First-principles data

crystal & case & functional & remark & Hf 4f7/2 binding energy shift relative to Hf bonded to 4 Cl in gas-phase HfCl$_4$, with the work function of the adsorbate-free surface added [eV] \\
\hline
bare (111)-oriented copper surface & Hf atom (in Cl3Hf; bonded to 3 Cl, and to Cu of the surface) of the adsorbed product of the step HfCl4 → HfCl3* + Cl*, surface coverage 1.14 nm⁻² & RPBE ΔSCF on r2SCAN+rVV10 geometries & not checked against measurements; the product may have lower forms; less sure for a transition metal in a compound & -3.35 \\